First-principles data

We ran r2SCAN meta-GGA on the (001) surface of RbBaMn4As4 [P4/mmm] and found that its vacuum work function is 2.0 eV. We ran r2SCAN+rVV10 on intermetallic Pd5Cd3(114) [I4/mmm] and found that its vacuum work function is 4.7 eV.